Simulation summary

Within r2SCAN+rVV10, ordered In0.4Al0.6Sb in No. 20 is found to have a bulk modulus K of 53 GPa.
Within r2SCAN meta-GGA, scheelite-type lithium scandium tetrafluoride is found to have a bulk modulus K of 101 GPa.